## wolframite-type NiWO4, -1.5% biaxial strain in the (001) plane
PW91 results
average electron effective mass: 0.86 m_e

## In6Ga2Te7S [Amm2], at 2 GPa
r2SCAN results
V/N: 29.1 Å³/atom